PBEsol run on tetragonal TaV₄Mo₅ (P4/mmm, #123) finished: elastic constant C33 = 406.0 GPa, elastic constant C44 = 50.86 GPa, Poisson's ratio (Hill average) = 0.362, longitudinal speed of sound in a polycrystal = 5.861 km/s, transverse speed of sound in a polycrystal = 2.725 km/s, elastic Debye temperature = 374.7 K
PET-OMAD-S (machine-learned potential) run on Ta5Mo2 (I4/mmm) finished: volume = 16.9 Å³ per atom
r²SCAN run on triclinic Al₄B₄P₂Sb₅As (P1, #1) finished: density = 4.500 g/cm³, mean distance to the nearest neighbour = 2.259 Å, lattice constant a = 7.231 Å, lattice constant b = 7.623 Å, lattice constant c = 7.715 Å, mean distance from As to its 4 nearest neighbours = 2.307 Å
PET-OMat-S (machine-learned potential) run on monoclinic K₂TiBr₄I₂ (C2/m, #12) (remark: without LO-TO splitting) finished: top optical phonon = 247 cm⁻¹